When orthorhombic CaMgO4Si [Pnma, orthorhombic] is calculated with r²SCAN, the EFG tensor eigenvalue V_zz for Ca is -3.67 ×10²¹ V/m², the asymmetry parameter of the electric field gradient at Ca is 0.99, the Ca NQCC (absolute value) is 3.62 MHz, the highest ν_NQR(Ca) is 0.694 MHz, the EFG tensor eigenvalue V_zz for Mg is 2.89 ×10²¹ V/m² and the asymmetry parameter of the electric field gradient at Mg is 0.98.

We ran r²SCAN on triclinic B3BaPt6 [P1, triclinic] and found that its EFG tensor eigenvalue V_zz for Ba is 5.19 ×10²¹ V/m², its asymmetry parameter of the electric field gradient at Ba is 0.53, its Ba NQCC (absolute value) is 29.6 MHz and its highest ν_NQR(Ba) is 15.5 MHz.

When BaZn2Sn2O7 [I4/mmm] is calculated with r²SCAN, the EFG tensor eigenvalue V_zz for Ba is -4.77 ×10²¹ V/m², the asymmetry parameter of the electric field gradient at Ba is 0.00, the Ba NQCC (absolute value) is 27.2 MHz, the highest ν_NQR(Ba) is 13.6 MHz, the EFG tensor eigenvalue V_zz for Zn is 2.08 ×10²¹ V/m² and the asymmetry parameter of the electric field gradient at Zn is 0.00.

We ran r²SCAN on Cs2Mg5Sn3 [I4/mmm] and found that its EFG tensor eigenvalue V_zz for Cs is 0.58 ×10²¹ V/m², its asymmetry parameter of the electric field gradient at Cs is 0.00, its Cs NQCC (absolute value) is 0.048 MHz and its highest ν_NQR(Cs) is 0.010 MHz.